Within r2SCAN+U, Li2Fe3PtO8 [R-3m] is found to have a Fe–O nearest-neighbor distance of 1.98 Å, a Li–O nearest-neighbor distance of 1.99 Å and a Pt–O nearest-neighbor distance of 2.01 Å.
Dy4Te3S4 [C2/m] was studied in r2SCAN+rVV10, where its conduction-band effective mass equals 0.40 mₑ.